Calculated properties

According to r²SCAN, an F interstitial at the coincidence-lattice interface between B20-type CoSi(001) and Ti(0001) (one solute atom per 1.15 nm², matched at 6:15 surface cells, rotated by 0°, Ti strained by 3.4% and -0.5%) (remark: not checked against measurements; an idealized interface, with no sites tried inside the Ti; the partner has distorted; r2SCAN probably overstates its magnetism; a lower, rearranged form isn't counted; may not be fully relaxed; the host has moments that may be an artifact; the interface was relaxed in a higher electronic state) has an E_seg at the most stable site, relative to a bulk CoSi interstitial site (negative = bound) of -6.35 eV.